Calculated properties

transition-state theory on rev-vdW-DF2//r2SCAN+rVV10 predicts that HfCl4 adsorbed on a full inhibitor layer of butanethiol (bound by BuSH → C4H9S* + ½ H2; 5.6 per nm²), less one molecule per cell, on bare TiN(100) slab (A = 1.78 nm², P = 10 Pa) (remark: not checked against measurements; the reference layer relaxed to a lower form; with estimated vibrations) has a log10 of the fractional coverage of physisorbed or chemisorbed intact molecules in equilibrium with the gas at 250 °C, not counting reactions of -10.7.
transition-state theory on optB88-vdW//r2SCAN+rVV10 predicts that tricarbonyl(trimethylenemethane)ruthenium adsorbed on a full inhibitor layer of bis(dimethylamino)dimethylsilane (bound by SiMe2(NMe2)2 + H* → SiC4H12N* + C2H7N; 1.8 per nm²), less one molecule per cell, on a-Al₂O₃ with an OH site density of 7.2 sites/nm² (A = 1.11 nm², P = 10 Pa) (remark: not checked against measurements; one patch of a glass that a learned potential made; the slab has a lower form; with estimated vibrations) has a log10 of the fractional coverage of physisorbed or chemisorbed intact molecules in equilibrium with the gas at 250 °C, not counting reactions of -5.2.